DFT results

[HSE06] cubic BN, V(B)–Si(B) center, charge +1, spin 3/2, about Cs symmetry, nucleus: B with 4 N at 1.53 to 1.58 Å, 3.1 Å from the atom with the most spin, mean of 4 alike: quadrupole coupling eQVzz/h of ¹¹B = 0.26 MHz, field-gradient asymmetry η = 0.53, net spin on the atom (in its Voronoi cell) = -0.006 electrons, net s spin on the atom (in its PAW sphere) = -0.004 electrons, net p spin on the atom (in its PAW sphere) = -0.012 electrons